Crystal  Symmetry  Case  Method  Remark  Result
amorphous SiO2 bearing 4.1 OH per nm², with adsorbed SiCl2  -  coverage 0.69 per nm², reacted: its Si on 1 O and 1 Si, inserted into a surface bond, and in the surface 1 Si-O bond opened  RPBE-D3//r2SCAN+rVV10  the same calculation in r2SCAN+rVV10 missed its lab check; one small patch, and a learned potential made the glass; the surface is metastable, as it has a lower form; other products may be lower  reaction energy for chemisorption from the gas, with reaction at the surface (negative = exothermic) -1.70 eV
ZrO2  Pca21  W on Zr's site  DFT-HSE06  -  0–0 transition energy for hole capture starting from charge state +1 3.13 eV; reorganization energy for hole capture by the q = +1 defect 0.96 eV; mean phonon energy of the q → q + 1 hole-capture transition with q = +1 76 meV; lower limit of the Huang-Rhys parameter for hole capture at q = +1 12.6; crossing-point barrier for nonradiative multiphonon hole capture by the center in charge state +1 1.22 eV; peak emission energy Eem for hole capture at charge +1 (if radiative) 2.17 eV
the gas-phase dissociative electron attachment e⁻ + POBr3 → POBr2 + Br⁻  -  -  PBE0-D3(BJ)//ωB97X-D3(BJ)  not checked against measurements  thermochemical threshold at 0 K -0.47 eV
clean Cu(111)  -  (cyclopentadienyl)tris(dimethylamido)hafnium adsorbed on a full inhibitor layer of pyrrole (bound by pyrrole → C4H4N* + ½ H2; 4.0 per nm²), less one molecule per cell,, 1.48 nm² slab cell, gas phase at 10 Pa  transition-state theory on r2SCAN+rVV10  not checked against measurements; with estimated vibrations  log10 θeq of the intact molecule at 250 °C, neglecting reactions -4.8
clean Ru(0001)  -  N atom (in C6H14N; bonded to 2 C, and to Ru of the surface) of the adsorbed product of the step SiH3(NiPr2) → SiH3* + NiPr2*, surface coverage 0.99 nm⁻²  r2SCAN on r2SCAN+rVV10 geometries  the product may have lower forms  net Bader charge of the nitrogen atom in the ground state -1.05 e; net Bader charge of the core-ionized nitrogen atom, core-hole charge included -1.11 e; ΔN_Bader of the adsorbate (core-hole state minus ground state, overestimates charge transfer) 0.76
IrSi  Pnma  H trapped at a vacancy of Ir, H next to 1 Ir and 1 Si  RPBE on rescaled r2SCAN geometries  not checked against measurements  binding energy of interstitial hydrogen to the vacancy excluding ZPE (positive for attraction) 0.66 eV; H–vacancy binding energy (relative to interstitial H, positive for attraction, with r2SCAN ZPE correction) 0.59 eV
gas-phase reaction GeH3Br → GeH2 + HBr  -  -  ωB97M(2)//ωB97M-V  not checked against measurements; the saddle lies below the separated products  ΔH‡_298K for a single step 223.7 kJ/mol
O_i defect in amorphous In-Zn oxide, cation ratio In:Zn = 1:5  -  site geometry at q = 0: peroxide, O(1)–Zn 2.05 Å, O(1)–In 2.39 Å, O(2)–Zn 2.03, 2.22 Å  HSE06 (relaxed in HSE06)  a learned potential made the glass; not checked against measurements, and a related check on crystals missed; one site in one model  (0/-1) acceptor level below the conduction band -0.11 eV; (-1/-2) double acceptor level below the conduction band 0.95 eV; (0/-2) transition level above the valence band 1.53 eV; (0/-1) acceptor level above the valence band 2.07 eV; (-1/-2) double acceptor level above the valence band 1.00 eV
the gas-phase ion-pair formation e⁻ + HfF3(NMe2) → HfF2(NMe2)⁺ + F⁻ + e⁻  -  -  r2SCAN-D4//ωB97X-D3(BJ)  not checked against measurements  thermochemical threshold at 0 K 10.40 eV
a-InGaZnO (In:Ga:Zn = 2:1:2)  -  Zn atom (bonded to 4 O; 3.95 Å from the defect) at interstitial H (charge -1; as H on metal; nearest metals In at 1.9 Å, In at 2.0 Å, Zn at 3.1 Å, Zn at 3.3 Å and Zn at 3.5 Å)  LAK on r2SCAN geometries  such values missed their lab check; a learned potential made the glass; usually not the lowest form at this charge; includes a lasting rearrangement of the glass; the sign means little, as η is near 1  zinc-67 quadrupolar coupling C_Q 17.1 MHz
TiO2 in the rutile structure  -  (101) film strained 25% of the way to the lattice of RuO2, space group P21/c, the ideal rutile cell's axes, single domain at 0 K and fixed strain  DFT (LDA)  the same calculation in r2SCAN+rVV10 missed its lab check; undoped rutile TiO2 comes out much too soft  out-of-plane dielectric constant between fields of ±1 MV/cm 231; out-of-plane polarization change ΔP⊥ under an applied field of 1 MV/cm 20.39 μC/cm2; capacitive energy density at 1 MV/cm (E ⊥ film plane) 9.28 J/cm³
corundum (alumina)  -  Mg–H defect pair (Mg_{Al}–H_{i}), Q = +2, S = 1, ~C1  r2SCAN on HSE06 geometries  -  total aluminum spin population -0.04 electrons; total hydrogen spin population 0.00 electrons; total magnesium spin population 0.00 electrons; total oxygen spin population 2.04 electrons
polar Pca2₁ phase of HfO2 with 6.25 cat.% In and 6.25 cat.% Ta  -  zero stress, one Hf28In2Ta2O64 special quasirandom structure (SQS)  DFT (LDA)  -  mean strain-clamped static permittivity, electronic plus ionic 21.5; static dielectric constant along the long a axis at fixed strain 19.3; clamped static relative permittivity along b 23.8; static dielectric constant parallel to the polarization axis c at constant strain 21.3
interstitial H in non-crystalline InGaZnO4  -  168-atom supercell, sample 6  HSE06 (relaxed in HSE06)  a learned potential made the glass; not checked against measurements; the RPA puts such levels lower in energy  conduction band minimum minus the (+1/-1) transition level from the lowest formation energy over sites in each charge state (only the hydride included for -1) -0.92 eV; CTL (+1/-1) depth from the CBM, most stable site at each charge -0.76 eV
clean AlAs(110)  -  reaction AsH3(g) → AsH2* + H* (dissociative adsorption; AsH2 goes to the Al atom and H to the As atom) at two bonded surface atoms (bare Al and bare As), 1.36 nm² cell  transition-state theory on ωB97M-V//r2SCAN+rVV10  r2SCAN+rVV10 missed its lab check on barriers; a higher saddle may lie on the way  base-10 logarithm of the per-site rate (s⁻¹, per free site) of barrier crossing from the gas at 1 Torr and 400 °C -2.0; base-10 logarithm of the per-site rate (s⁻¹, per free site) of barrier crossing from the gas at 1 Torr and 550 °C -1.1; base-10 logarithm of the per-site rate (s⁻¹, per free site) of barrier crossing from the gas at 1 Torr and 700 °C -0.4; log k (base 10, s⁻¹) referenced to the adsorbed state, T = 400 °C 2.6; log k (base 10, s⁻¹) referenced to the adsorbed state, T = 550 °C 4.4; log k (base 10, s⁻¹) referenced to the adsorbed state, T = 700 °C 5.7
W_In-H complex near the a-Al2O3/a-In3GaZn2O8 interface  -  at a depth of 6.5 Å in amorphous In3GaZn2O8 from interface 1  DFT-HSE06  one site in one model  net spin magnetic moment in charge state +4 0.00 μ_B
SiCl3N(CH3)2/C49-TiSi2(021) (Si-terminated, a < c < b)  -  -  detailed balance with unit sticking on rev-vdW-DF2  this method missed its lab check on binding energies  log10(kd/s⁻¹) for desorption at 200 °C 11.0; log10(kd/s⁻¹) for desorption at 300 °C 12.1; log10(kd/s⁻¹) for desorption at 400 °C 12.9
amorphous Ti47N33O20 with one added Rh atom  -  seeded in the largest open-volume sites and relaxed, site-averaged  RPBE on r2SCAN geometries  not checked against measurements; a learned potential made the glass; the glass settled further at some sites  insertion energy relative to bulk Rh 1.27 eV
surface reaction NH2* + O* → NH* + OH* on the Ru/Si-terminated (110) surface of CsCl-type RuSi  -  -  RPBE//rev-vdW-DF2  a lower minimum lies just before the saddle  activation energy Ea (reference: reactants adsorbed separately) 0.74 eV
a-HfO2 (6.7 OH/nm²)  -  reaction [C4H10O3P]H* + MoCl5 → [C4H10O3P]MoCl4* + HCl at a full inhibitor layer of butylphosphonic acid (bound by BuPO3H2 + OH* → PC4H10O3* + H2O; 3.3 per nm²), in-plane cell area 1.19 nm²  r2SCAN+rVV10  an unconfirmed saddle; one patch of a glass that a learned potential made  H–Cl distance of the forming or breaking bond in the activated complex 1.46 angstrom; Mo–O distance of the forming or breaking bond in the activated complex 2.06 angstrom; O–H distance of the forming or breaking bond in the activated complex 1.33 angstrom; Mo–Cl distance of the forming or breaking bond in the activated complex 2.64 angstrom
gas-phase reaction SiI3OCH(CH2N(CH3)2)(CH3) → CH3N(CH3)CH2CHCH2 + SiI3OH  -  -  transition-state theory on r2SCAN-D4//PBE0-D3(BJ) with Lindemann falloff  the same calculation in ωB97M-V missed its lab check on main-group rates  log10 of the pressure-dependent rate constant in s⁻¹ at 300 °C and 100 Pa of N2 -4.0
Ir  Fm-3m  interstitial Cl, under 1 bar each of HCl and H2, if no compound forms  r2SCAN+rVV10 on rescaled r2SCAN geometries  not checked against measurements; the small cell strains the interstitial, raising its energy  base-10 logarithm of the solid solubility of chlorine at 100 °C in atoms per matrix atom -130.1; base-10 logarithm of the solid solubility of chlorine at 400 °C in atoms per matrix atom -74.6; base-10 logarithm of the solid solubility of chlorine at 800 °C in atoms per matrix atom -48.8
borophosphosilicate glass (BPSG) with 3 B and 2 P atoms per 14 Si atoms (Si28B6P4O75 cell)  -  reaction B-O + HCl → B-Cl + H-O of one molecule with one B-O bond, reactant complex at one typical site, bond length 1.35 Å, attacked B bound to 3 O, leaving O bound to 1 B and 1 Si with a bond angle of 142°  r2SCAN+rVV10  the glass is a bond-switching model  atoms-in-molecules (AIM) charge on the B undergoing attack 2.43 e; leaving O Bader charge -1.62 e; partial charge (Bader) on the molecule's Cl -0.31 e; Bader charge q(H) of the transferred atom 0.33 e
gaseous CrOBr3  -  name: tribromooxochromium  ωB97M-V without VV10//ωB97X-D3(BJ)  not checked against measurements  average static electronic dipole polarizability 16.1 Å3
HfF4 on OH-terminated 4H-SiC(0001), all top-layer Si dangling bonds capped by OH  -  associative (non-dissociative) adsorption at 1.02 nm⁻²  r2SCAN+rVV10  an idealized termination  shortest Hf(adsorbate)-O(surface) bond length 2.40 angstrom; shortest O-H···F hydrogen bond length, from surface H to acceptor F 1.63 angstrom; largest change in Hf-F bond length on adsorption 0.085 angstrom
interfacial Si dangling bond with two Si and one Ge neighbours at HfO2/SiO2 on Si0.75Ge0.25(001) coherently strained to Si  -  0.4 Å into the Si0.75Ge0.25 from interface 1, the upper (001) face of Si0.75Ge0.25 against SiO2, total charge 0, reaction: Si• + H2 → Si-H + H  DFT-r2SCAN  one path at one site in one model; the released atom ends up bonded, not free; a higher saddle may be missing; only H's modes are counted; the same calculation in HSE06 missed its lab check  ΔZPE of the forward barrier for H -0.181 eV; ΔE_ZPE‡ (forward, D) -0.128 eV; ΔE_ZPE,rev (H) -0.174 eV; ZPE correction to the reverse activation energy (D) -0.123 eV; zero-point energy correction to the reaction energy, with hydrogen -0.007 eV; reaction ZPE change, products minus reactants, with D -0.005 eV
molybdenum  Im-3m, cubic  substitutional Br (BrMo)  RPBE + defect scattering theory  -  residual resistivity increase per at.% of defects, dilute limit 8.14 μΩ cm per at.%
He + F system (two neutral atoms in free space)  -  lowest electronic state found, classical scattering, repulsive part of the potential, vs. center-of-mass energy  scalar-relativistic Hartree-Fock  not checked against measurements  MTCS at 100 eV 0.597 Å²; MTCS at 300 eV 0.272 Å²; MTCS at 1000 eV 0.0912 Å²; MTCS at 3000 eV 0.0245 Å²
indium phosphide  F-43m, cubic  ordered alloy with C substituting for 1 of 8 In atoms, electrically neutral F-43m cell of In7CP8, shear loading along [11-2] on (111), fully relaxed apart from the imposed shear  DFT-PBEsol  -  true stress in shear at 1.4% strain 0.27 GPa; true stress in shear at 3.5% strain 0.65 GPa; true stress in shear at 7% strain 1.20 GPa; true stress in shear at 10.5% strain 1.61 GPa; true stress in shear at 14% strain 1.87 GPa; true stress in shear at 16.1% strain 1.92 GPa
the gas-phase ligand exchange IrF6 + SiH2I2 → IrF5I + SiH2FI  -  -  ωB97M-V//ωB97X-D3(BJ)  -  Eckart transmission coefficient for the highest-energy transition state at 100 °C 1; Eckart transmission coefficient for the highest-energy transition state at 200 °C 1; Eckart transmission coefficient for the highest-energy transition state at 300 °C 1; Eckart transmission coefficient for the highest-energy transition state at 400 °C 1
clean Al(111)  -  surface Al atom (bonded to 9 Al, and to S of the adsorbate; 0.2 Å above the adsorbate-free surface's top heavy atom) beside intact adsorbed EtSH, surface coverage 0.91 nm⁻²  r2SCAN ΔSCF on r2SCAN+rVV10 geometries  its lab check passed, but had no case like this  aluminum 2p3/2 electron binding energy below the Fermi level after calibration against a single experimental peak 72.97 eV; Al 2p3/2 relative binding energy (substrate line set to zero) 0.32 eV; initial-state contribution to the Al 2p3/2 core-level shift relative to the substrate peak 0.35 eV; final-state contribution to the Al 2p3/2 core-level shift relative to the substrate peak -0.03 eV
ferroelectric LiNbO3  R3c  interstitial Mg  r2SCAN with HSE06 band edges  a lower state may be missing; the guest may have taken a host atom's site; a further charge may be stable  maximum stable charge state 2 e